GaEt3 adsorbed on bare Cu(100), coverage 0.99 per nm², intact by rev-vdW-DF2 (remark: partly dissociated, with a bond stretched by over 18%) => shortest bond from adsorbate Ga to surface Cu 2.54 Å